Simulation summary

When RhPd2Te2 (Ibam) is calculated with r2SCAN, the mean Bader charge on palladium atoms is -0.12 e, the mean Bader charge on rhodium atoms is -0.24 e and the mean Bader charge on tellurium atoms is 0.24 e.
We ran r2SCAN on SnScBa (P4/nmm) and found that its mean Bader charge on barium atoms is 1.14 e, its mean Bader charge on scandium atoms is 1.29 e and its mean Bader charge on tin atoms is -2.42 e.
We ran r2SCAN+rVV10 on MnSrBaTe3 (Cmcm) and found that its mean Bader charge on barium atoms is 1.44 e, its mean Bader charge on strontium atoms is 1.46 e, its mean Bader charge on manganese atoms is 0.87 e and its mean Bader charge on tellurium atoms is -1.26 e.
We ran r2SCAN on Ir3ScB3 (P63/m) and found that its mean Bader charge on scandium atoms is 1.70 e, its mean Bader charge on iridium atoms is -0.77 e and its mean Bader charge on boron atoms is 0.20 e.